reaction Mo(N(CH3)2)4* + O* → Mo(CH3NCH2)(N(CH3)2)3* + OH* on Mo(110) by r2SCAN+rVV10//rev-vdW-DF2 (remark: the same calculation in rev-vdW-DF2 missed its lab check) → E_TS − E_IS, with the reactants adsorbed separately as the initial state 1.31 eV
rutile TiO2 supercell (8 formula units) with 2 Sc and 2 Ta substituting for Ti atoms, lowest arrangement found, stress-free, space group Imma, the ideal rutile cell's axes a ≤ b, single domain at 0 K and fixed strain by r2SCAN+rVV10 with PBEsol's Born charges and ε∞ (remark: this method missed its lab check; a very soft mode makes the permittivity uncertain along one axis; functionals disagree on whether it's polar; undoped rutile TiO2 comes out much too soft) → mean static relative permittivity 480, ε_s along a 51.3, ε_b(0) 51.3, static ε_r along c 1340
B–Zn pair (neutral atoms, isolated), lowest-lying state found, central collision (b = 0), energy in the centre-of-mass frame by scalar-relativistic ωB97M-V (remark: not checked against measurements) → internuclear separation at closest approach for E = 1 eV 1.689 Å, internuclear separation at closest approach for E = 3 eV 1.506 Å, internuclear separation at closest approach for E = 10 eV 1.229 Å, internuclear separation at closest approach for E = 30 eV 0.965 Å, internuclear separation at closest approach for E = 100 eV 0.706 Å, internuclear separation at closest approach for E = 300 eV 0.517 Å
amorphous HfO2 with 6.7 F/nm², reaction Hf(CH3)* + 3 F* → Hf vacancy + HfF3(CH3)(g) at a top Hf atom (originally bonded to 5 F and 1 O), 1.19 nm² supercell by ωB97M-V//r2SCAN+rVV10 (remark: not checked against measurements; one patch of a glass that a learned potential made; the surface is metastable, as it has a lower form) → energy to desorb the etch product 4.43 eV
a-Al2O3 (7.2 OH/nm²), reaction C2H5O* + H2 → EtOH + H* at a full inhibitor layer of ethanol (bound by EtOH + OH* → C2H5O* + H2O; 5.4 per nm²), surface cell area 1.11 nm² by r2SCAN+rVV10 (remark: this method missed its lab check on layers' densities and losses; one patch of a glass that a learned potential made; the reference surface relaxed to a lower form; the slab has a lower form) → barrier height measured from the adsorbed state 1.47 eV, transition-state energy relative to the separated reactants 1.39 eV, ΔE_r for forming the adsorbed products from the non-interacting reactants 1.32 eV, ΔE, separated reactants → separated products 2.09 eV, energy of desorption of the volatile product 0.77 eV
surface reaction CpH(ads) → Cp(ads) + H(ads) on CoSi(100) with Co/Si termination by r2SCAN+rVV10//rev-vdW-DF2 (remark: not checked against measurements; the slab's lower magnetic state isn't used) → surface reaction energy ΔE, each adsorbate in its own cell 0.14 eV
amorphous In-Ga-O with In:Ga = 3:1, In atom (bonded to 6 O at 2.12 to 2.28 Å), melt-quench model no. 3, without defects by LAK on r2SCAN geometries (remark: such values missed their lab check, which had only other elements; a learned potential made the glass) → ¹¹⁵In NQCC (C_Q) 219 MHz
dissociative electron capture by gaseous TiCl4 to give TiCl3 + Cl⁻ by PBE0-D3(BJ)//ωB97X-D3(BJ) (remark: not checked against measurements) → minimum energy thermochemically required for the reaction at 0 K 0.27 eV
a-InGaZnO4 (6.9 OH/nm²), N atom (bonded to 2 C and Si, and to Zn of the surface) of intact adsorbed SiMe2(NMe2)2, adsorption density 0.86 nm⁻² by HSE06 ΔSCF on r2SCAN+rVV10 geometries (remark: not checked against measurements; one small patch, and a learned potential made the glass; the surface is metastable, as it has a lower form; a bond of the surface opens) → N 1s binding energy shift relative to N bonded to 2 C and one Si in gas-phase SiMe2(NMe2)2 0.42 eV
silicon, Pt at a substitutional site, charge 0, atom: Si with 1 Pt at 2.34 Å and 3 Si at 2.34 to 2.39 Å, 2.3 Å from the defect by PBEsol ΔSCF on r2SCAN geometries (remark: such values missed their lab check; the ground state's spin is unsure; one k-point can split like atoms by about 0.3 eV; the frozen core may make Si's shifts 10 to 20% too large; less sure, as charge may have moved towards the hole) → Si 2p core-level shift relative to the perfect crystal 0.09 eV
HCOOH(a) → HCO(a) + OH(a) on the ruthenium (0001) surface by RPBE//rev-vdW-DF2 (remark: not checked against measurements) → surface reaction energy ΔE, each adsorbate in its own cell -0.05 eV
α-quartz silica, complex formed by Ga substituting for Si and N substituting for O, charge +1, spin 1/2, about C1 symmetry, nucleus: O with 2 Si at 1.59 to 1.63 Å, 2.72 Å from the atom with the most spin by r2SCAN on HSE06 geometries (remark: in a test radical the isotropic part was over 25% off the all-electron value) → ¹⁷O A_iso -7.22 MHz, ¹⁷O axial hyperfine parameter b with A∥ = a + 2b -4.96 MHz
amorphous indium gallium zinc oxide with an atomic ratio of In:Ga:Zn = 1:2:1, O atom (bonded to 3 Ga at 1.87 to 1.96 Å), melt-quench model no. 1, without defects by DFT-r2SCAN (remark: such values missed their lab check; a learned potential made the glass) → nuclear quadrupole coupling constant C_Q of ¹⁷O 4.32 MHz, η (EFG) 0.24
hydroxylated (-111) surface of monoclinic ZrO2 with 4.5 bridging OH groups per nm², surface Zr atom (bonded to 7 O and H, and to Si of the adsorbate; 1.2 Å below the adsorbate-free surface's top heavy atom) beside reacted SiH2I2 (split into SiH2 (on O and Zr), I (on Zr) and I (with no bond to the surface)), adsorption density 0.75 nm⁻² by r2SCAN ΔSCF on r2SCAN+rVV10 geometries (remark: its lab check passed, but had no case like this; other products may be lower; less sure, as electrons probably drifted into a level that the hole pulls down; less sure for a transition metal in a compound) → zirconium 3d5/2 core-electron binding energy shift (ΔCEBE) from the same level in the substrate 0.27 eV, Zr 3d5/2 final-state shift vs. the substrate line 0.00 eV
the gas-phase addition WOF4 + NH3 → W(NH2)(OH)F4 by ωB97M-V//ωB97X-D3(BJ) (remark: not checked against measurements) → reaction enthalpy ΔH_r (298 K) 5.5 kJ mol⁻¹, Gibbs free energy change for the reaction at 100 °C and 1 bar 59.2 kJ mol⁻¹, Gibbs free energy change for the reaction at 200 °C and 1 bar 73.5 kJ mol⁻¹, Gibbs free energy change for the reaction at 300 °C and 1 bar 87.4 kJ mol⁻¹, Gibbs free energy change for the reaction at 400 °C and 1 bar 101.0 kJ mol⁻¹
amorphous In-Zn-O with In:Zn = 1:2, Zn atom (bonded to 4 O; 3.77 Å from the defect) at an O vacancy holding two H (charge 0; as two H on metals; the missing O was bonded to 4 In; nearest metals In at 2.3 Å, In at 2.6 Å, In at 2.6 Å, In at 2.8 Å and Zn at 3.0 Å) by DFT-r2SCAN (remark: such values missed their lab check; a learned potential made the glass) → ⁶⁷Zn NMR quadrupolar coupling parameter C_Q -12.4 MHz, η (EFG) 0.37
Si on S's site in free-standing monolayer 2H-WS2 by r2SCAN+rVV10 (remark: such values missed their lab check) → transition level ε(2-/-) measured from the VBM 2.50 eV, transition level ε(2-/-) measured down from the CBM -0.52 eV, position of the -1/-2 defect transition level relative to E_vac -3.46 eV
polar orthorhombic (Pca21) HfO2 with Zr on 75% of the cation sites, with the dopants filling adjacent cation planes in turn, normal to the polar phase's b axis, stress-free, Zr24Hf8O64 cell, uniform polarization reversal with oxygen crossing the cation planes, through Pbcm by DFT (LDA) (remark: the same calculation in r2SCAN+rVV10 missed its lab check; real films switch at far lower fields) → forward-switching intrinsic E_c, from the steepest gradient of the energy–polarization path 15.3 MV/cm, intrinsic E_c from the steepest slope of the path (backward) 15.3 MV/cm
SrTiO3 (perovskite, 8 f.u. cell, 6 Hf in place of Ti), single quasirandom configuration, fully relaxed at zero pressure by r2SCAN+rVV10 (remark: not checked against measurements) → formation energy relative to 0.25 perovskite SrTiO3 + 0.75 perovskite SrHfO3 50.9 meV per formula unit
gaseous GeH3(SH), name: (sulfanyl)germane by PBE0-D3(BJ)//ωB97X-D3(BJ) (remark: not checked against measurements) → ionization energy without geometry relaxation 9.57 eV, first adiabatic ionization energy 9.34 eV
bare TiN(100), reaction [C2F3O2]* + Ru(EtCp)2 → EtCp* + [C2F3O2]Ru(EtCp)* (Ru(EtCp)2 = bis(ethylcyclopentadienyl)ruthenium) at a full inhibitor layer of CF3COOH (bound by CF3COOH → C2O2F3* + ½ H2; 5.6 per nm²), 1.78 nm² cell, gas at 10 Pa by transition-state theory on rev-vdW-DF2//r2SCAN+rVV10 (remark: not checked against measurements; from a constrained structure, not a true saddle; with estimated vibrations) → log10 of the rate constant from the adsorbed state in s⁻¹ at 250 °C -64.2
clean W(110) surface, one impact of a neutral 25 eV Cl atom, θ_i = 0° from the normal, aim point 0.1 Å off the topmost W, impact parameter b = 0.10 Å (top W) and 1.48 Å (W, 2.1 Å deep), T_slab = 0 K, at peak projectile force F_max by RPBE on r2SCAN geometries (remark: not checked against measurements; one trajectory, not a mean) → PE vs. resting slab + distant projectile 22.40 eV
amorphous indium gallium zinc oxide with an atomic ratio of In:Ga:Zn = 1:1:4, In atom (bonded to 5 O at 2.08 to 2.37 Å), melt-quench model no. 4, without defects by LAK on r2SCAN geometries (remark: such values missed their lab check, which had only other elements; a learned potential made the glass) → ¹¹⁵In NQCC (C_Q) -233 MHz
EtOH adsorbed on 4H-SiC(0001), with one OH on each top Si atom, coverage 1.02 × 10¹⁴ cm⁻², molecular state by r2SCAN+rVV10 (remark: not checked against measurements; an idealized termination) → E_slab+ads − E_slab − E_ads,free -0.57 eV